First-principles data

With LDA, we obtain for the beta-O2Sb (001) surface (film 9.1 angstroms in thickness) (remark: doubtful: it includes the strain energy of another functional's geometry) a surface energy of 1.5 J/m².

Calculations on the rock-salt NSc (001) surface (film 18.1 angstroms in thickness) with PBE yield a surface energy of 1.2 J/m².